Simulation summary

Compound & Symmetry & Functional & Result \\
\hline
HfZrP2 & P-3m1 & r²SCAN & Im ε_inter at ħω = 0.5 eV 47; Im ε_inter at ħω = 0.75 eV 39; Im ε_inter at ħω = 1 eV 33; Im ε_inter at ħω = 1.25 eV 31; Im ε_inter at ħω = 1.5 eV 26; Im ε_inter at ħω = 2 eV 19 \\
niobium nickel selenide NbNiSe5 & Cmcm & r2SCAN+rVV10 & Im ε_inter at ħω = 0.5 eV 29; Im ε_inter at ħω = 0.75 eV 26; Im ε_inter at ħω = 1 eV 23; Im ε_inter at ħω = 1.25 eV 17; Im ε_inter at ħω = 1.5 eV 15; Im ε_inter at ħω = 2 eV 15 \\
intermetallic CaPtInGa & C2/m & r²SCAN & Im ε_inter at ħω = 0.5 eV 50; Im ε_inter at ħω = 0.75 eV 26; Im ε_inter at ħω = 1 eV 25; Im ε_inter at ħω = 1.25 eV 24; Im ε_inter at ħω = 1.5 eV 20; Im ε_inter at ħω = 2 eV 16 \\
Ag5AsO6 & C2/m & r²SCAN & Im ε_inter at ħω = 3 eV 2.6; Im ε_inter at ħω = 5 eV 2.8 \\
LaAg8Sn3 & P3m1 & r²SCAN & Im ε_inter at ħω = 0.5 eV 125; Im ε_inter at ħω = 0.75 eV 68; Im ε_inter at ħω = 1 eV 57; Im ε_inter at ħω = 1.25 eV 56; Im ε_inter at ħω = 1.5 eV 41; Im ε_inter at ħω = 2 eV 21 \\
intermetallic LaMgZn17 & R3m & r²SCAN & Im ε_inter at ħω = 3 eV 13; Im ε_inter at ħω = 5 eV 4.1 \\
TeSe & Pmmn & r2SCAN+rVV10 & Im ε_inter at ħω = 0.5 eV 32; Im ε_inter at ħω = 0.75 eV 12; Im ε_inter at ħω = 1 eV 5.6; Im ε_inter at ħω = 1.25 eV 4.9; Im ε_inter at ħω = 1.5 eV 5.0; Im ε_inter at ħω = 2 eV 7.4 \\
intermetallic CaScZn2 & P4/mmm & r²SCAN & Im ε_inter at ħω = 0.5 eV 19; Im ε_inter at ħω = 0.75 eV 22; Im ε_inter at ħω = 1 eV 22; Im ε_inter at ħω = 1.25 eV 26; Im ε_inter at ħω = 1.5 eV 17; Im ε_inter at ħω = 2 eV 12 \\
intermetallic V4Mn3Ir & Pmmm & r²SCAN & Im ε_inter at ħω = 0.5 eV 68; Im ε_inter at ħω = 0.75 eV 41; Im ε_inter at ħω = 1 eV 31; Im ε_inter at ħω = 1.25 eV 25; Im ε_inter at ħω = 1.5 eV 24; Im ε_inter at ħω = 2 eV 21 \\
potassium palladium arsenide K3Pd3As2 & R-3m & r2SCAN+rVV10 & Im ε_inter at ħω = 0.5 eV 35; Im ε_inter at ħω = 0.75 eV 18; Im ε_inter at ħω = 1 eV 11; Im ε_inter at ħω = 1.25 eV 9.5; Im ε_inter at ħω = 1.5 eV 8.4; Im ε_inter at ħω = 2 eV 3.7 \\
Sr2IrPt3Si4 & P-4m2 & r²SCAN & Im ε_inter at ħω = 3 eV 7.5; Im ε_inter at ħω = 5 eV 6.1 \\
intermetallic PdCuZnIn & F-43m & r²SCAN & Im ε_inter at ħω = 3 eV 11; Im ε_inter at ħω = 5 eV 5.6 \\